First-principles data

Calculations on scandium niobate [P-4m2, no. 115] with AM05 yield a min. optical phonon freq. at Γ (imag. as negative) of -145.7 cm⁻¹. Calculations on wurtzite InSb [P63mc] (+0.75% uniaxial strain along [1-100]) with DFT (LDA) yield a min. optical phonon freq. at Γ (imag. as negative) of 29.97 cm⁻¹. Calculations on a two-dimensional crystal of MoSeTe (+1.5% uniaxial strain in its plane, at right angles to a shortest lattice vector, other dimensions held) with PET-OMat-S (machine-learned potential) yield a min. optical phonon freq. at Γ (imag. as negative) of 132.0 cm⁻¹. Calculations on β-tin(IV) nitride [P63/m, no. 176] with r2SCAN+D3(BJ) yield a min. optical phonon freq. at Γ (imag. as negative) of 62.62 cm⁻¹. Calculations on SnSiO4 [Cmmm, no. 65] with BLYP yield a min. optical phonon freq. at Γ (imag. as negative) of 119.1 cm⁻¹. Calculations on stannite-type CuZn2InSe4 with DFT (LDA) yield a min. optical phonon freq. at Γ (imag. as negative) of 62.64 cm⁻¹. With DFT-PBEsol, we obtain for calcium lanthanum sulfide [I-42d, no. 122] (+1% biaxial strain in the (001) plane) a min. optical phonon freq. at Γ (imag. as negative) of 86.05 cm⁻¹, an orientationally averaged electronic relative permittivity εr,∞ of 7.789, a long-wavelength index of refraction (isotropic average) of 2.791 and a birefringence n∥ − n⊥ relative to the optic axis of 0.030. In experiments on unstrained CaLa2S4 (I-43d), the refractive index is 2.6 (single crystal, long-wavelength electronic limit n_inf, extrapolated). Calculations on ScAlO3 [R-3] with WC yield a min. optical phonon freq. at Γ (imag. as negative) of 235.4 cm⁻¹. Calculations on copper gallium disulfide [P4/mmm, no. 123] with DFT-PBEsol yield a min. optical phonon freq. at Γ (imag. as negative) of 72.33 cm⁻¹. Calculations on Ga4PAs2Sb [R3m, no. 160] with PET-MAD-S 1.6 (machine-learned potential) yield a min. optical phonon freq. at Γ (imag. as negative) of 47.55 cm⁻¹. With DFT (LDA), we obtain for Ta3W5 intermetallic [Pmmm, no. 47] a min. optical phonon freq. at Γ (imag. as negative) of 91.08 cm⁻¹. With MACE-MPA-0 (machine-learned potential), we obtain for In3PAs2 [Pmm2, no. 25] (+2% biaxial strain in the (001) plane, other dimensions held) a min. optical phonon freq. at Γ (imag. as negative) of 40.30 cm⁻¹. Calculations on La2FeAlO6 (lanthanum iron aluminum oxide) [R-3, no. 148] with SevenNet-0 (machine-learned potential) yield a min. optical phonon freq. at Γ (imag. as negative) of 42.89 cm⁻¹. With DFT-PBE, we obtain for C15 CaPd2 a min. optical phonon freq. at Γ (imag. as negative) of 64.38 cm⁻¹. Calculations on zinc silicon nitride [P3m1, no. 156] (+2.25% biaxial strain in the (0001) plane) with DFT-PBEsol yield a min. optical phonon freq. at Γ (imag. as negative) of 161.9 cm⁻¹. Calculations on HfTiS4 (hafnium titanium sulfide) [P-3m1, no. 164] with DFT (LDA) yield a min. optical phonon freq. at Γ (imag. as negative) of 37.16 cm⁻¹. With DFT-r2SCAN, we obtain for GeSb2Se4 [I-4m2] a min. optical phonon freq. at Γ (imag. as negative) of -142.0 cm⁻¹. Calculations on anatase-type ZrO2 [I41/amd] (+0.5% uniaxial strain along [001]) with DFT-PBEsol yield a min. optical phonon freq. at Γ (imag. as negative) of 124.9 cm⁻¹, an orientationally averaged electronic relative permittivity εr,∞ of 4.475, a long-wavelength index of refraction (isotropic average) of 2.115 and a birefringence n∥ − n⊥ relative to the optic axis of -0.048. Measurements on unstrained ZrO2 (phase not stated) find an electronic permittivity of 4.8 (refractive index squared), a refractive index of 2.19 (average index) and a size of the birefringence of 0.07. Calculations on SiGe [P3m1, no. 156] (at 4 GPa) with GFN1-xTB (tight binding) yield a min. optical phonon freq. at Γ (imag. as negative) of 43.95 cm⁻¹. Calculations on LaGa2 intermetallic [P6/mmm, no. 191] (+1.5% biaxial strain in the (0001) plane, other dimensions held) with PET-OMat-S (machine-learned potential) yield a min. optical phonon freq. at Γ (imag. as negative) of 44.96 cm⁻¹. With SevenNet-0 (machine-learned potential), we obtain for LaCu2InO4 [C2/m] (-1% biaxial strain in the (001) plane) a min. optical phonon freq. at Γ (imag. as negative) of 76.46 cm⁻¹. With PET-OMat-S (machine-learned potential), we obtain for KScGa8 intermetallic [C2/m, no. 12] a min. optical phonon freq. at Γ (imag. as negative) of 35.97 cm⁻¹. Calculations on PTO [Pm-3m, no. 221] (on the lattice of PbSnO3) with DFT-PBEsol (remark: doubtful) yield a min. optical phonon freq. at Γ (imag. as negative) of -307.4 cm⁻¹. With PET-MAD-S 1.6 (machine-learned potential), we obtain for GeHf5N8 [Pm, no. 6] a min. optical phonon freq. at Γ (imag. as negative) of 54.77 cm⁻¹. Calculations on GeSi11 [Cm, no. 8] with Tersoff (force field) yield a min. optical phonon freq. at Γ (imag. as negative) of 132.8 cm⁻¹. With SevenNet-0 (machine-learned potential), we obtain for KEuHfWO6 [F-43m, no. 216] a min. optical phonon freq. at Γ (imag. as negative) of -121.6 cm⁻¹. With DFT (LDA), we obtain for GeAs2STe3 [R3m, no. 160] a min. optical phonon freq. at Γ (imag. as negative) of 34.86 cm⁻¹. Calculations on Mn2Fe5NiB4 [Pm] with PET-OMat-S (machine-learned potential) yield a min. optical phonon freq. at Γ (imag. as negative) of 114.4 cm⁻¹. Calculations on Mo3Fe3Al2 intermetallic [R-3m, no. 166] with MACE-MPA-0 (machine-learned potential) yield a min. optical phonon freq. at Γ (imag. as negative) of 92.61 cm⁻¹. Calculations on Pb2SeTe [R-3m, no. 166] with DFT-r2SCAN yield a min. optical phonon freq. at Γ (imag. as negative) of 23.13 cm⁻¹. With MEAM (force field), we obtain for NiAl2 intermetallic [P-3m1, no. 164] a min. optical phonon freq. at Γ (imag. as negative) of 205.0 cm⁻¹. With DFT-PBEsol, we obtain for layered alpha-lithium aluminum oxide a min. optical phonon freq. at Γ (imag. as negative) of 256.2 cm⁻¹, an orientationally averaged electronic relative permittivity εr,∞ of 3.113, a long-wavelength index of refraction (isotropic average) of 1.764 and a birefringence n∥ − n⊥ relative to the optic axis of -0.053. In experiments on LiAlO2 (phase not stated), the refractive index is 1.606 (at 589 nm, along c).